Computed values

Calculations on the (11-20) surface of ZrCuSn (P63mc) (4.4 Å film) with HISS yield a density of states within about 0.2 eV of the Fermi level of 0.460 states/eV per atom.
Calculations on a (11-20) thin film of HgSnBi2 (about 9 Å thick ({110} on the underlying cubic axes)) with AM05 (remark: doubtful) yield a density of states within about 0.2 eV of the Fermi level of 0.611 states/eV per atom.
With r2SCAN+SOC, we obtain for a (1 1 0)-oriented surface of monoclinic NbW2Mo8 (C2/m) (8.3 Å film) a density of states within about 0.2 eV of the Fermi level of 0.837 states/eV per atom.
With HSE06, we obtain for a (1 0 0)-oriented surface of tetragonal MgSnP (P4/nmm) (8.8 Å film) (remark: doubtful) a density of states within about 0.2 eV of the Fermi level of 0.284 states/eV per atom.